Simulation summary

* a-SiOCN (11 at.% H, Si$_{40}$O$_{40}$N$_{18}$C$_{10}$H$_{14}$ supercell), one H2O molecule, at one cell's bottleneck, in a ring of 9 Si, 2 C, 2 N and 5 O atoms, centred 2.24 Å from the nearest atom of the undisturbed glass, closest contact O to H 2.26 Å: r2SCAN+rVV10 (remark: not checked against measurements; the glass is a bond-switching model; for the intact gas, which may also react with the glass) percolation barrier for permeation through the glass, measured from the free gas 0.03 eV, diffusion energy barrier ΔE$_{diff}$ (top of the easiest pathway through the glass, with the lowest-energy site as zero) 0.83 eV, ZPE correction to the permeation barrier 0.08 eV